Calculated properties

Rh(111), 120 °C, 100 Pa by RPBE (remark: counted from water less hydrogen) -> energy of adsorbed oxygen 0.67 eV
Cu(111) at +1.5% strain, 400 °C, 100 Pa by our DFT code (PBE) (remark: counted from water less hydrogen) -> energy of adsorbed oxygen 0.89 eV
iridium on rhenium on ruthenium (0001) at a temperature of 100 °C and a pressure of 100 Pa by VASP (RPBE) (remark: counted from water less hydrogen) -> energy of adsorbed oxygen 1.52 eV
Pt<sub>3</sub>Au layer on the (111) face of iridium held at 400 °C and 10000 Pa by VASP (RPBE) (remark: counted from water less hydrogen) -> energy of adsorbed oxygen 1.83 eV
Cu/Ru(0001) under −1% strain at 70 °C and 10 Pa by RPBE (remark: counted from water less hydrogen) -> energy of adsorbed oxygen 0.78 eV
Cu(111)-supported Cu<sub>3</sub>Au overlayer (applied strain −1%, 150 °C, 100 Pa) by our DFT code (PBE) (remark: counted from water less hydrogen) -> energy of adsorbed oxygen 1.50 eV
Rh/Ir(111) under −0.3% strain at 100 °C and 100 Pa by our DFT code (PBE) (remark: counted from water less hydrogen) -> energy of adsorbed oxygen 0.70 eV
Cu/Ir(111), 150 °C, 100 Pa by our DFT code (PBE) (remark: counted from water less hydrogen) -> energy of adsorbed oxygen 0.54 eV
Ru<sub>3</sub>Sn layer on the (0001) face of ruthenium held at 200 °C and 100 Pa by our DFT code (PBE) (remark: counted from water less hydrogen) -> energy of adsorbed oxygen 0.16 eV
Cu/Ni(111) surface (T = 250 °C, p = 200 Pa) by VASP (RPBE) (remark: counted from water less hydrogen) -> energy of adsorbed oxygen 1.12 eV
Os<sub>3</sub>Cu layer on the (0001) face of ruthenium held at 300 °C and 100 Pa by our DFT code (PBE) (remark: counted from water less hydrogen) -> energy of adsorbed oxygen -0.59 eV
Pt(111) at +2% strain, 270 °C, 10000 Pa by RPBE (remark: counted from water less hydrogen) -> energy of adsorbed oxygen 1.34 eV